Relaxed structures from a DFT study of NH2 adsorbed on Cu(100), with half a layer of Cl in fourfold hollows (c(2×2))

They can include metastable forms and reference structures, such as a clean host or a free molecule. Learned potentials proposed many of the starting structures, and made any amorphous part.

A slab (Cl8Cu64H2N), relaxed in r2SCAN+rVV10 with the first 32 atoms held:
75
Lattice="10.07 0 0 0 10.07 0 0 0 24" pbc="T T F"
Cu 1.259 1.259 5
Cu 3.776 1.259 5
Cu 6.294 1.259 5
Cu 8.811 1.259 5
Cu 1.259 3.776 5
Cu 3.776 3.776 5
Cu 6.294 3.776 5
Cu 8.811 3.776 5
Cu 1.259 6.294 5
Cu 3.776 6.294 5
Cu 6.294 6.294 5
Cu 8.811 6.294 5
Cu 1.259 8.811 5
Cu 3.776 8.811 5
Cu 6.294 8.811 5
Cu 8.811 8.811 5
Cu 0 0 6.78
Cu 2.518 0 6.78
Cu 5.035 0 6.78
Cu 7.553 0 6.78
Cu 0 2.518 6.78
Cu 2.518 2.518 6.78
Cu 5.035 2.518 6.78
Cu 7.553 2.518 6.78
Cu 0 5.035 6.78
Cu 2.518 5.035 6.78
Cu 5.035 5.035 6.78
Cu 7.553 5.035 6.78
Cu 0 7.553 6.78
Cu 2.518 7.553 6.78
Cu 5.035 7.553 6.78
Cu 7.553 7.553 6.78
Cu 3.774 1.259 8.546
Cu 1.258 1.259 8.583
Cu 6.309 1.259 8.562
Cu 8.824 1.259 8.566
Cu 1.26 3.774 8.571
Cu 3.77 3.785 8.577
Cu 6.304 3.789 8.568
Cu 8.803 3.768 8.581
Cu 1.262 6.294 8.566
Cu 3.777 6.294 8.57
Cu 6.289 6.294 8.595
Cu 8.789 6.294 8.554
Cu 1.26 8.814 8.571
Cu 3.77 8.803 8.577
Cu 6.304 8.799 8.568
Cu 8.803 8.82 8.581
Cu 5.045 0.006 10.317
Cu 5.045 2.512 10.317
Cu 0.011 4.995 10.313
Cu 0.011 7.593 10.313
Cu 0.026 2.528 10.383
Cu 2.536 2.537 10.36
Cu 7.548 2.528 10.358
Cu 2.471 5.013 10.39
Cu 5.035 5.015 10.363
Cu 7.554 5.014 10.413
Cu 2.471 7.575 10.39
Cu 5.035 7.573 10.363
Cu 7.554 7.574 10.413
Cu 0.026 10.06 10.383
Cu 2.536 10.051 10.36
Cu 7.548 10.06 10.358
N 2.272 6.294 11.815
Cl 1.453 1.259 11.994
Cl 6.186 1.259 11.954
Cl 3.919 3.642 12.028
Cl 6.091 6.294 12.034
Cl 9.272 6.294 12.004
Cl 3.919 8.946 12.028
Cl 8.791 3.206 12.146
Cl 8.791 9.381 12.146
H 1.417 6.294 12.355
H 3.059 6.294 12.457

A slab (Cl8Cu64H2N), relaxed in rev-vdW-DF2 with the first 32 atoms held:
75
Lattice="10.204 0 0 0 10.204 0 0 0 24.3192" pbc="T T F"
Cu 1.276 1.276 5.066
Cu 3.826 1.276 5.066
Cu 6.378 1.276 5.066
Cu 8.928 1.276 5.066
Cu 1.276 3.826 5.066
Cu 3.826 3.826 5.066
Cu 6.378 3.826 5.066
Cu 8.928 3.826 5.066
Cu 1.276 6.378 5.066
Cu 3.826 6.378 5.066
Cu 6.378 6.378 5.066
Cu 8.928 6.378 5.066
Cu 1.276 8.928 5.066
Cu 3.826 8.928 5.066
Cu 6.378 8.928 5.066
Cu 8.928 8.928 5.066
Cu 0 0 6.87
Cu 2.551 0 6.87
Cu 5.102 0 6.87
Cu 7.653 0 6.87
Cu 0 2.551 6.87
Cu 2.551 2.551 6.87
Cu 5.102 2.551 6.87
Cu 7.653 2.551 6.87
Cu 0 5.102 6.87
Cu 2.551 5.102 6.87
Cu 5.102 5.102 6.87
Cu 7.653 5.102 6.87
Cu 0 7.653 6.87
Cu 2.551 7.653 6.87
Cu 5.102 7.653 6.87
Cu 7.653 7.653 6.87
Cu 1.268 1.27 8.69
Cu 3.827 1.256 8.665
Cu 6.385 1.27 8.69
Cu 8.929 1.292 8.677
Cu 1.275 3.829 8.685
Cu 3.827 3.825 8.678
Cu 6.378 3.828 8.685
Cu 8.929 3.83 8.697
Cu 1.283 6.371 8.689
Cu 3.827 6.378 8.68
Cu 6.371 6.37 8.688
Cu 8.929 6.378 8.659
Cu 1.285 8.938 8.674
Cu 3.827 8.92 8.699
Cu 6.369 8.938 8.674
Cu 8.929 8.947 8.674
Cu 2.513 2.554 10.45
Cu 7.66 7.67 10.447
Cu 10.197 7.67 10.448
Cu 0.015 0.001 10.485
Cu 2.533 0.002 10.52
Cu 5.122 0.001 10.52
Cu 7.64 0.001 10.484
Cu 0.011 2.586 10.511
Cu 5.139 2.553 10.452
Cu 7.642 2.586 10.511
Cu 0.024 5.127 10.498
Cu 2.525 5.057 10.518
Cu 5.129 5.056 10.518
Cu 7.63 5.128 10.497
Cu 2.53 7.654 10.49
Cu 5.123 7.653 10.49
N 3.827 4.916 11.942
Cl 8.927 4.051 12.145
Cl 8.928 8.843 12.096
Cl 3.823 1.834 12.191
Cl 1.135 6.565 12.182
Cl 6.517 6.565 12.182
Cl 3.827 8.792 12.15
Cl 0.7 1.27 12.278
Cl 6.946 1.269 12.275
H 3.825 4.059 12.497
H 3.828 5.72 12.577

A slab (Cl8Cu64H2N), relaxed in vdW-DF2 with the first 32 atoms held:
75
Lattice="10.6168 0 0 0 10.6168 0 0 0 25.3032" pbc="T T F"
Cu 1.327 1.327 5.271
Cu 3.981 1.327 5.271
Cu 6.636 1.327 5.271
Cu 9.289 1.327 5.271
Cu 1.327 3.981 5.271
Cu 3.981 3.981 5.271
Cu 6.636 3.981 5.271
Cu 9.289 3.981 5.271
Cu 1.327 6.636 5.271
Cu 3.981 6.636 5.271
Cu 6.636 6.636 5.271
Cu 9.289 6.636 5.271
Cu 1.327 9.289 5.271
Cu 3.981 9.289 5.271
Cu 6.636 9.289 5.271
Cu 9.289 9.289 5.271
Cu 0 0 7.148
Cu 2.655 0 7.148
Cu 5.308 0 7.148
Cu 7.963 0 7.148
Cu 0 2.655 7.148
Cu 2.655 2.655 7.148
Cu 5.308 2.655 7.148
Cu 7.963 2.655 7.148
Cu 0 5.308 7.148
Cu 2.655 5.308 7.148
Cu 5.308 5.308 7.148
Cu 7.963 5.308 7.148
Cu 0 7.963 7.148
Cu 2.655 7.963 7.148
Cu 5.308 7.963 7.148
Cu 7.963 7.963 7.148
Cu 1.332 1.294 9.042
Cu 3.982 1.32 9.03
Cu 9.279 1.307 9.033
Cu 6.646 1.353 9.036
Cu 1.326 3.988 9.02
Cu 3.955 3.991 9.039
Cu 9.259 3.969 9.008
Cu 3.982 6.645 9.018
Cu 6.651 6.617 9.042
Cu 1.332 6.65 9.029
Cu 9.269 6.654 9.046
Cu 4.027 9.313 9.029
Cu 6.685 9.289 9.021
Cu 6.584 3.975 9.054
Cu 1.305 9.301 9.064
Cu 9.322 9.28 9.07
Cu 10.561 2.704 10.822
Cu 10.562 5.232 10.82
Cu 2.687 7.965 10.826
Cu 5.319 8.004 10.829
Cu 2.725 0.036 10.922
Cu 8.056 0.015 10.885
Cu 7.925 2.622 10.939
Cu 2.532 2.677 10.862
Cu 5.27 2.66 10.912
Cu 5.324 5.298 10.925
Cu 7.95 5.329 10.887
Cu 5.351 10.609 10.872
Cu 0.087 0.046 11.02
Cu 2.525 5.368 10.986
Cu 0.094 7.83 10.986
Cu 8.018 7.909 10.983
N 3.963 5.413 12.344
Cl 9.621 9.139 12.613
Cl 6.717 0.533 12.713
Cl 3.784 2.23 12.743
Cl 0.226 1.731 12.835
Cl 7.725 4.037 12.79
Cl 6.473 7.608 12.783
Cl 2.883 9.2 12.777
Cl 0.46 5.988 12.878
H 4.012 6.261 12.906
H 3.899 4.619 12.977

A slab (Cl8Cu64H2N), relaxed in RPBE with the first 32 atoms held:
75
Lattice="10.3882 0 0 0 10.3882 0 0 0 24.7584" pbc="T T F"
Cu 1.299 1.299 5.158
Cu 3.895 1.299 5.158
Cu 6.493 1.299 5.158
Cu 9.089 1.299 5.158
Cu 1.299 3.895 5.158
Cu 3.895 3.895 5.158
Cu 6.493 3.895 5.158
Cu 9.089 3.895 5.158
Cu 1.299 6.493 5.158
Cu 3.895 6.493 5.158
Cu 6.493 6.493 5.158
Cu 9.089 6.493 5.158
Cu 1.299 9.089 5.158
Cu 3.895 9.089 5.158
Cu 6.493 9.089 5.158
Cu 9.089 9.089 5.158
Cu 0 0 6.994
Cu 2.598 0 6.994
Cu 5.194 0 6.994
Cu 7.792 0 6.994
Cu 0 2.598 6.994
Cu 2.598 2.598 6.994
Cu 5.194 2.598 6.994
Cu 7.792 2.598 6.994
Cu 0 5.194 6.994
Cu 2.598 5.194 6.994
Cu 5.194 5.194 6.994
Cu 7.792 5.194 6.994
Cu 0 7.792 6.994
Cu 2.598 7.792 6.994
Cu 5.194 7.792 6.994
Cu 7.792 7.792 6.994
Cu 1.291 1.294 8.847
Cu 3.896 1.279 8.815
Cu 6.501 1.294 8.847
Cu 9.09 1.316 8.836
Cu 3.896 3.888 8.832
Cu 1.303 6.484 8.848
Cu 3.896 6.493 8.833
Cu 6.488 6.484 8.848
Cu 9.09 6.497 8.822
Cu 1.301 9.099 8.832
Cu 3.896 9.072 8.844
Cu 6.49 9.099 8.831
Cu 9.09 9.112 8.838
Cu 1.3 3.898 8.851
Cu 6.49 3.898 8.851
Cu 9.09 3.901 8.856
Cu 2.567 2.585 10.644
Cu 5.222 2.583 10.647
Cu 7.797 7.814 10.643
Cu 10.382 7.814 10.643
Cu 0.022 0.013 10.686
Cu 7.772 0.013 10.685
Cu 0.013 2.637 10.698
Cu 7.777 2.637 10.698
Cu 2.579 5.148 10.703
Cu 5.212 5.147 10.702
Cu 0.028 5.222 10.693
Cu 7.762 5.224 10.691
Cu 2.575 7.791 10.675
Cu 5.215 7.79 10.675
Cu 2.587 10.381 10.678
Cu 5.207 10.379 10.678
N 3.896 5.018 12.137
Cl 3.894 8.99 12.343
Cl 9.089 9.019 12.3
Cl 3.888 1.912 12.431
Cl 9.085 4.177 12.363
Cl 1.161 6.717 12.398
Cl 6.629 6.72 12.398
Cl 0.692 1.328 12.493
Cl 7.084 1.324 12.487
H 3.896 4.158 12.684
H 3.898 5.813 12.776

A slab (Cl8Cu64), relaxed in vdW-DF2 with the first 32 atoms held:
72
Lattice="10.6168 0 0 0 10.6168 0 0 0 25.3032" pbc="T T F"
Cu 1.327 1.327 5.271
Cu 3.981 1.327 5.271
Cu 6.636 1.327 5.271
Cu 9.289 1.327 5.271
Cu 1.327 3.981 5.271
Cu 3.981 3.981 5.271
Cu 6.636 3.981 5.271
Cu 9.289 3.981 5.271
Cu 1.327 6.636 5.271
Cu 3.981 6.636 5.271
Cu 6.636 6.636 5.271
Cu 9.289 6.636 5.271
Cu 1.327 9.289 5.271
Cu 3.981 9.289 5.271
Cu 6.636 9.289 5.271
Cu 9.289 9.289 5.271
Cu 0 0 7.148
Cu 2.655 0 7.148
Cu 5.308 0 7.148
Cu 7.963 0 7.148
Cu 0 2.655 7.148
Cu 2.655 2.655 7.148
Cu 5.308 2.655 7.148
Cu 7.963 2.655 7.148
Cu 0 5.308 7.148
Cu 2.655 5.308 7.148
Cu 5.308 5.308 7.148
Cu 7.963 5.308 7.148
Cu 0 7.963 7.148
Cu 2.655 7.963 7.148
Cu 5.308 7.963 7.148
Cu 7.963 7.963 7.148
Cu 1.35 1.329 9.037
Cu 3.984 1.31 9.036
Cu 9.272 1.331 9.037
Cu 6.636 1.35 9.037
Cu 1.33 3.965 9.037
Cu 3.981 4.005 9.037
Cu 6.617 3.984 9.037
Cu 9.312 3.983 9.037
Cu 3.963 6.639 9.037
Cu 6.658 6.636 9.037
Cu 9.293 6.619 9.036
Cu 1.328 6.66 9.038
Cu 1.309 9.293 9.037
Cu 4.004 9.29 9.038
Cu 6.638 9.272 9.037
Cu 9.291 9.314 9.037
Cu 2.674 0.036 10.891
Cu 7.997 0.02 10.892
Cu 2.626 2.643 10.893
Cu 7.949 2.628 10.894
Cu 0.018 2.69 10.891
Cu 5.341 2.672 10.892
Cu 2.688 5.329 10.893
Cu 5.297 5.28 10.893
Cu 7.981 5.344 10.892
Cu 10.588 5.297 10.893
Cu 2.64 7.937 10.894
Cu 0.033 7.984 10.894
Cu 5.329 7.996 10.893
Cu 7.935 7.951 10.891
Cu 5.281 10.603 10.894
Cu 10.604 10.592 10.893
Cl 6.641 0.055 12.776
Cl 0.048 1.336 12.776
Cl 3.984 2.707 12.776
Cl 8.003 3.989 12.776
Cl 1.329 5.362 12.776
Cl 5.335 6.638 12.776
Cl 9.289 8.01 12.777
Cl 2.699 9.299 12.777
